Simulation summary

Calculations on a bilayer of α-In2Se3-type Ga2S3 (fourfold side down) midway between AbBcA BcCaB and AbBcA CaAbC stacking (sites lettered from the bottom, anions in capitals) with r2SCAN+rVV10 (remark: not checked against measurements) yield an energy relative to AbBcA BcCaB stacking of 14.92 meV per unit cell, an interlayer distance between facing atomic planes of 3.285 angstrom and an electrostatic potential jump from the vacuum below to the vacuum above of -3152.2 mV.